With r2SCAN, we obtain for tetragonal B2 Co9 Si4 (space group I-42m, #121) (remark: metallic, and in good metals electrons carry most of the heat) a bulk over shear modulus of 1.97, a longitudinal sound speed of 7.35 km/s, a transverse sound speed of 4.05 km/s, a mean sound speed of 4.51 km/s, a Debye temperature of 624 K and a minimum lattice thermal conductivity of 1.9 W/(m K).
With r2SCAN+rVV10, we obtain for triclinic titanium azide trichloride (space group P-1, #2) a bulk over shear modulus of 1.71, a longitudinal sound speed of 3.19 km/s, a transverse sound speed of 1.83 km/s, a mean sound speed of 2.03 km/s, a Debye temperature of 224 K and a minimum lattice thermal conductivity of 0.52 W/(m K).
Calculations on tetragonal Nb1 Ni5 Zn2 (space group I4/mmm, #139) with r2SCAN (remark: metallic, and in good metals electrons carry most of the heat) yield a bulk over shear modulus of 2.16, a longitudinal sound speed of 5.90 km/s, a transverse sound speed of 3.15 km/s, a mean sound speed of 3.52 km/s, a Debye temperature of 460 K and a minimum lattice thermal conductivity of 1.3 W/(m K).
Calculations on monoclinic ordered Ta2.5Nb0.5C2 (space group C2/m, #12) with r2SCAN (remark: metallic, and in good metals electrons carry most of the heat) yield a bulk over shear modulus of 1.81, a longitudinal sound speed of 5.93 km/s, a transverse sound speed of 3.35 km/s, a mean sound speed of 3.72 km/s, a Debye temperature of 473 K and a minimum lattice thermal conductivity of 1.3 W/(m K).
With r2SCAN+U, we obtain for Ti2V2O7 (space group P1) a bulk over shear modulus of 2.27, a longitudinal sound speed of 7.13 km/s, a transverse sound speed of 3.76 km/s, a mean sound speed of 4.20 km/s, a Debye temperature of 544 K and a minimum lattice thermal conductivity of 1.5 W/(m K).
With r2SCAN, we obtain for tetragonal Ca1 Co1 Ni1 P2 (space group I-4m2, #119) (remark: metallic, and in good metals electrons carry most of the heat) a bulk over shear modulus of 1.27, a longitudinal sound speed of 6.94 km/s, a transverse sound speed of 4.31 km/s, a mean sound speed of 4.75 km/s, a Debye temperature of 586 K and a minimum lattice thermal conductivity of 1.5 W/(m K).
Calculations on rhombohedral F6 Mg1 Rh1 (space group R-3, #148) with r2SCAN yield a bulk over shear modulus of 1.07, a longitudinal sound speed of 4.31 km/s, a transverse sound speed of 2.78 km/s, a mean sound speed of 3.05 km/s, a Debye temperature of 395 K and a minimum lattice thermal conductivity of 1.0 W/(m K).
With r2SCAN, we obtain for tetragonal Ge4 Nb1 Ni2 Zr1 (space group P4mm, #99) (remark: metallic, and in good metals electrons carry most of the heat) a bulk over shear modulus of 1.59, a longitudinal sound speed of 5.84 km/s, a transverse sound speed of 3.42 km/s, a mean sound speed of 3.79 km/s, a Debye temperature of 453 K and a minimum lattice thermal conductivity of 1.1 W/(m K).
With r2SCAN+rVV10, we obtain for tetragonal Ba2 Cu1 F2 Te2 (space group P-4m2, #115) (remark: metallic, and in good metals electrons carry most of the heat) a bulk over shear modulus of 2.04, a longitudinal sound speed of 3.68 km/s, a transverse sound speed of 2.01 km/s, a mean sound speed of 2.24 km/s, a Debye temperature of 228 K and a minimum lattice thermal conductivity of 0.50 W/(m K).
With r2SCAN+rVV10, we obtain for monoclinic S1 Se2 Sr6 Te3 (space group C2/m, #12) a bulk over shear modulus of 1.54, a longitudinal sound speed of 4.13 km/s, a transverse sound speed of 2.43 km/s, a mean sound speed of 2.70 km/s, a Debye temperature of 250 K and a minimum lattice thermal conductivity of 0.49 W/(m K).
Calculations on CrNbO4 (space group Pbcn) with r2SCAN+U yield a bulk over shear modulus of 2.16, a longitudinal sound speed of 8.48 km/s, a transverse sound speed of 4.54 km/s, a mean sound speed of 5.07 km/s, a Debye temperature of 687 K and a minimum lattice thermal conductivity of 2.0 W/(m K).
Calculations on tetragonal Au3 Ba2 Bi4 Ca1 (space group P-4m2, #115) with r2SCAN+rVV10 (remark: metallic, and in good metals electrons carry most of the heat) yield a bulk over shear modulus of 2.78, a longitudinal sound speed of 2.87 km/s, a transverse sound speed of 1.41 km/s, a mean sound speed of 1.59 km/s, a Debye temperature of 152 K and a minimum lattice thermal conductivity of 0.33 W/(m K).